Simulation summary

r²SCAN gives a Ga atom (bonded to 4 O; 3.80 Å from the defect) (the lower in coupling of 2 such) at an O vacancy with one H 3.9 Å away (charge -1; as H on metal; the missing O was bonded to 4 Zn; the metals nearest to the vacant site are Zn at 1.6 Å, Zn at 1.8 Å, Zn at 1.9 Å, Zn at 2.1 Å and Zn at 2.9 Å) in amorphous gallium zinc oxide with an atomic Ga:Zn ratio of 1:2 (remark: such values missed their lab check; a learned potential made the glass; it may ionize in a larger cell; metals trap two of the electrons, and in HSE06 such forms are almost never as stable as charge +1) a quadrupole coupling C_Q of ⁷¹Ga of -11.2 MHz and a field-gradient asymmetry η of 0.08.

HSE gives S on C's site in C [Fd-3m] (charge -1, spin 1/2, about C2v symmetry, nucleus: S with 4 C at 1.71 to 1.80 Å, part of the defect and with the most spin) (remark: probably depends on the cell's size) a quadrupole coupling eQVzz/h of ³³S of 13.2 MHz, a field-gradient asymmetry η of 0.73, a net spin on the atom (in its Voronoi cell) of 0.267 electrons, a net s spin on the atom (in its PAW sphere) of 0.007 electrons, a net p spin on the atom (in its PAW sphere) of 0.133 electrons and a net d spin on the atom (in its PAW sphere) of 0.069 electrons.

r2SCAN+rVV10 gives a top Pb atom (originally bonded to 7 F) carrying 2 py (py = pyridine) on beta-PbF$_{2}$ (111) (periodic surface cell, 1.35 nm² in area) (remark: a state may be metastable; crowded by its periodic images) a Bader charge of the Pb atom of 1.57 e, a total Bader charge of the ligands of 0.09 e, an outward displacement of the Pb atom of 0.06 Å, a length of the Pb atom's shortest bond to the surface of 2.50 Å and a number of the Pb atom's remaining bonds to the surface of 4.

transition-state theory on r2SCAN+rVV10 gives the reaction Ge-Ge + H2 → Ge-H + H-Ge of one molecule with one Ge-Ge bond in amorphous phase of GeSe (at one representative 2.55 Å bond, attacked Ge coordinated to 2 Se and 2 Ge, leaving Ge coordinated to 3 Se and 1 Ge at 105°, 115° and 132° to that bond) (remark: not checked against measurements; a learned potential made the glass; other bonds change too; a higher saddle may lie on the way; no tunnelling or back reaction) a log10 of the prefactor in s⁻¹ (including the zero-point term, 25 °C) of 13.3, a log10 of the rate constant in s⁻¹ (once the molecule is beside the bond, 400 °C) of 4.4, a log10 of the prefactor in s⁻¹ (including the zero-point term, 400 °C) of 12.7, a log10 of the rate constant in s⁻¹ (once the molecule is beside the bond, 900 °C) of 7.7 and a log10 of the prefactor in s⁻¹ (including the zero-point term, 900 °C) of 12.4.

RPBE-D3//r2SCAN+rVV10 gives SiH3(NiPr2) adsorbed on hydroxylated monoclinic HfO2(001), with 7.6 bridging OH per nm² (coverage 0.95 per nm², intact) (remark: not checked against measurements) an adsorption energy (negative if bound) of -0.70 eV.

r2SCAN with semicore states gives an O atom (bonded to 3 Ga and 1 Zn at 1.86 to 2.10 Å) in amorphous gallium zinc oxide with an atomic Ga:Zn ratio of 5:1 (defect-free, melt-quenched sample 8) (remark: such values missed their lab check; a learned potential made the glass) a quadrupole coupling C_Q of ¹⁷O of -3.47 MHz.

optB86b-vdW on r2SCAN geometries gives Ti migration by the vacancy mechanism in TaB2 [P6/mmm] (on Ta's site, paired with a vacancy of Ta) (remark: not checked against measurements; activation energies built on it missed their lab check) a migration barrier (within the (001) plane) of 6.20 eV, a upper bound on the migration barrier (in all three dimensions) of 8.37 eV and a top of the highest hop in which the guest moves (above the lowest guest-vacancy pair) of 5.17 eV.

binary-encounter-Bethe (BEB) theory on G0W0 levels//ωB97X-D3(BJ) gives gaseous TeOCl2 (name: dichlorooxotellurium) (remark: this method missed its lab check) a peak total electron-impact ionization cross section of 12.6 Å².

transition-state theory on RPBE//r2SCAN+rVV10 predicts that the etch step (*Ge)2(*GeH)Ge• + COF2(g) → (*Ge)2(*GeH)GeF + COF(g) (the dangling bond taking F from COF2) on dimerized Ge(100)-(2×1) with one terminal Ge-H bond per dimer atom (simulation box with 1.28 nm² in-plane area) (remark: r2SCAN+rVV10 missed its lab check on barriers; semilocal DFT tends to lower or remove radicals' barriers) has a log10 of the rate of crossing the barrier in s⁻¹ (from the gas at 1 Torr, per free site, 25 °C) of -20.0, a log10 of the rate of crossing the barrier in s⁻¹ (from the gas at 1 Torr, per free site, 250 °C) of -10.2 and a log10 of the rate of crossing the barrier in s⁻¹ (from the gas at 1 Torr, per free site, 600 °C) of -4.8.

RPBE//r2SCAN+rVV10 gives the reaction Cl* + H* → HCl(g) (recombinative desorption) at the two atoms of one dimer (Ga-Cl and P-H) on otherwise clean GaP(001)-2×4 with mixed dimers (2.36 nm² cell) (remark: not checked against measurements) a reaction energy (to the separated products) of 1.24 eV.

HSE gives Cu on Ga's site with added H near the interface of amorphous HfO2 on amorphous InGaZnO4 (3.1 Å into the amorphous InGaZnO4 from interface 1) (remark: one site in one model) a net spin moment (charge state 0) of 1 μB and a largest Hirshfeld spin of one atom, on Cu (charge state 0) of 0.73 μB.

LC-ωPBE-D3(BJ)/SMD//B3LYP-D4 gives the aqueous cleavage of the Si-N bond of Si(NH2)3-NH2 (a cluster model of silicon nitride) by acid hydrolysis with H3O⁺ (2 further explicit waters, etchant at 1 mol/L, associative path) (remark: this method missed its lab check) a Gibbs energy of the reactant complex relative to the separated reactants (25 °C) of -37.9 kJ/mol, a Gibbs energy of the first transition state relative to the separated reactants (Si-O forms, 25 °C) of -22.4 kJ/mol, a Gibbs energy of the first intermediate relative to the separated reactants (adduct, 25 °C) of -36.3 kJ/mol, a Gibbs energy of the second transition state relative to the separated reactants (3 H transfers, 25 °C) of -26.8 kJ/mol, a Gibbs energy of the second intermediate relative to the separated reactants (adduct, 25 °C) of -107.7 kJ/mol and a Gibbs energy of the third transition state relative to the separated reactants (Si-N breaks, 25 °C) of -68.7 kJ/mol.

HSE gives a Fe dopant on a Zn site in ZnMgO$_{2}$ [Pmc2$_{1}$] (chemically ordered alloy) (remark: this method missed its lab check on levels) a zero phonon line (hole capture at charge 0) of 2.99 eV, a relaxation energy (hole capture at charge 0) of 1.08 eV, a mean phonon energy (hole capture at charge 0) of 70 meV, a lower bound on the Huang Rhys factor (hole capture at charge 0) of 15.4, a classical barrier to nonradiative capture (hole capture at charge 0) of 0.84 eV and an emission peak if radiative (hole capture at charge 0) of 1.91 eV.

PBEsol ΔSCF on r2SCAN+rVV10 geometries gives a Zr atom (in C4H12N2Zr; bonded to 2 N, and to 4 O of the surface) of the adsorbed product of the step O-H* + O-Zr(NMe2)3* → (O)2Zr(NMe2)2* + HNMe2 (earlier: Zr(NMe2)4 binds at O-H and loses NMe2 as HNMe2) on OH-terminated m-ZrO$_{2}$($\bar{1}$11) (4.5 bridging OH nm⁻²) (adsorption density 0.75 nm⁻²) (remark: its lab check passed, but had no case like this; the product may have lower forms; less sure for a transition metal in a compound) a core-level Zr 3d5/2 binding-energy shift (relative to the substrate's own line) of -0.88 eV.

rev-vdW-DF2 predicts that atomic H adsorbed on Ru(0001) precovered with 1.9 cod per nm² (1.59 nm² cell, cod: 1,5-cyclooctadiene) (remark: this method missed its lab check on clean surfaces) has a formation energy (against H2(g)) of -0.50 eV.

r²SCAN gives the P interstitial in RhSi [Pnma] (a further low-energy defect structure, host Si dislodged to an off-lattice position by P taking its site, 6 Rh and 1 Si around the P atom, which lies 0.21 Å from the closest ideal Si site) a shortest P-Rh distance of 2.33 Å and a shortest P-Si distance of 2.43 Å.

ωB97M-V//ωB97X-D3(BJ) gives the gas-phase dissociation MoO2H(iPr-amd)⁺ (rearranged) → Mo(O)H(iPr-amd)⁺ + O (iPr-amd: N,N'-diisopropylacetamidinato) (remark: not checked against measurements) a dissociation energy at 0 K of 6.50 eV.

PBEsol on r2SCAN geometries predicts that the vanadium interstitial in TaN [P$\bar{6}$2m] (remark: not checked against measurements; may not be converged with the cell's size) has a solution energy (against bulk V) of 7.62 eV.

rev-vdW-DF2 predicts that ZrS2 [P-3m1] (1T polytype, in tension along [0001], other stresses relaxed) has a true tensile stress (at 11.1% tensile strain) of 1.63 GPa, a true tensile stress (at 12.5% tensile strain) of 1.61 GPa and a true tensile stress (at 15% tensile strain) of 1.56 GPa.

r²SCAN predicts that an In atom (bonded to 6 O; 3.56 Å from the defect) at an O vacancy (charge +2; the missing O was bonded to 2 In and 2 Zn; nearest metals Zn at 2.1 Å, In at 2.3 Å, Zn at 2.5 Å, In at 3.0 Å and In at 3.6 Å) in amorphous indium zinc oxide with an atomic In:Zn ratio of 1:1 (remark: such values missed their lab check, which had only other elements; a learned potential made the glass; includes a lasting rearrangement of the glass) has a quadrupole coupling C_Q of ¹¹⁵In of 189 MHz and a field-gradient asymmetry η of 0.74.

PBEsol ΔSCF on r2SCAN+rVV10 geometries gives a Cl atom (in Cl3Ti; bonded to Ti; one of 3 alike) of the adsorbed product of the step TiCl4 → TiCl3* + Cl* on pristine Ag(111) (adsorption density 0.87 nm⁻²) (remark: not checked against measurements; the product may have lower forms) a core-level Cl 2p3/2 binding-energy shift (relative to Cl bonded to Ti in gaseous TiCl4, after adding the adsorbate-free surface's work function) of -2.67 eV.

r²SCAN predicts that Ag on Ti's site in tetragonal SrTiO3 [I4/mcm] (charge -3, atom: Ti with 6 O at 1.78 to 2.05 Å, 3.9 Å from the defect) has a Bader charge of Ti (ground state) of 2.24 e and a change in the Bader charge of Ti (from the perfect crystal) of -0.05 e.

rev-vdW-DF2 predicts that the band of the N-C stretch of CH3 bonded to N (mixed with the C-C stretch of CH3 bonded to C; the lower in wavenumber of 2 such; 3 modes per cell) at the reacting site after the step Hf(NEtMe)4 → Hf(NEtMe)3* + NEtMe* on unpassivated Si(100) reconstructed into asymmetric dimers with p(2×2) periodicity (computational cell 1.2 nm² in area) (remark: the product may have lower forms) has a harmonic wavenumber (intensity-weighted mean) of 972 cm-1.

r2SCAN ΔSCF on r2SCAN+rVV10 geometries gives a surface Ga atom (bonded to 5 O and F; 2.9 Å below the adsorbate-free surface's top heavy atom) beside reacted SiMe3Cl (split into C3H9Si (on F) and Cl (on Ga)) on fluorinated β-Ga$_{2}$O$_{3}$(010) (terminal F 2.9 nm⁻², bridging F 8.7 nm⁻²) (adsorption density 0.73 nm⁻²) (remark: its lab check passed, but had no case like this; the surface is metastable, as it has a lower form; its calibration, in a metal, may not carry over; other products may be lower) a core-level Ga 2p3/2 binding energy (from the vacuum level of the adsorbate-free surface, calibrated to one measured line) of 1124.61 eV.